{"formula": "MgZnGa4O8", "sg": "No. 216", "xc": "LDA", "remark": "doubtful: it includes the strain energy of another functional's geometry", "heat of formation [eV/atom]": -2.41}
{"formula": "Pr2TiCoO6", "sg": "Fm-3m", "xc": "PBEsol", "heat of formation [eV/atom]": -2.81}
{"formula": "NbMnC", "sg": "No. 30", "xc": "SevenNet-0 (machine-learned potential)", "heat of formation [eV/atom]": -0.13}
{"formula": "NiCuIn2", "sg": "No. 12", "xc": "PBE", "remark": "doubtful: it includes the strain energy of another functional's geometry", "heat of formation [eV/atom]": -0.08}
{"formula": "W2CoNi", "sg": "No. 47", "xc": "PET-OMat-S (machine-learned potential)", "heat of formation [eV/atom]": 0.06}
{"formula": "Sn2GeSiO8", "sg": "No. 115", "xc": "revPBE+D3(BJ)", "remark": "doubtful: it includes the strain energy of another functional's geometry", "heat of formation [eV/atom]": -1.49}
{"formula": "Hf2Se3Te", "sg": "No. 156", "xc": "PBE+D3(BJ)", "heat of formation [eV/atom]": -1.04}
{"formula": "SnSi3C2Ge2", "sg": "Pmm2", "xc": "PET-MAD-S 1.6 (machine-learned potential)", "remark": "doubtful: it relaxed to a cell whose proportions differ from the given one's by over 8%", "heat of formation [eV/atom]": 0.40}
{"formula": "Nd3Tl", "sg": "No. 221", "xc": "PBE", "heat of formation [eV/atom]": -0.25}
{"formula": "V3Mn20C6", "sg": "Fm-3m", "xc": "PBE", "heat of formation [eV/atom]": -0.13}
{"formula": "ZrSn3S8", "sg": "No. 166", "xc": "PET-OMat-S (machine-learned potential)", "heat of formation [eV/atom]": -0.63}
{"formula": "Mo4Cr2CN", "sg": "No. 164", "xc": "PBE", "remark": "doubtful", "heat of formation [eV/atom]": 0.15}
{"formula": "VSeNbO6", "sg": "No. 46", "xc": "PBE+U", "heat of formation [eV/atom]": -2.17}
{"formula": "CsAgGe2Cl6", "sg": "No. 123", "xc": "r²SCAN", "remark": "doubtful: it includes the strain energy of another functional's geometry", "heat of formation [eV/atom]": -1.00}
{"formula": "Fe4Co", "sg": "No. 139", "xc": "vdW-DF-C09", "remark": "doubtful: it includes the strain energy of another functional's geometry", "heat of formation [eV/atom]": -0.01}
{"formula": "CaLaSn6", "sg": "No. 123", "xc": "SCAN", "remark": "doubtful: it includes the strain energy of another functional's geometry", "heat of formation [eV/atom]": -0.53}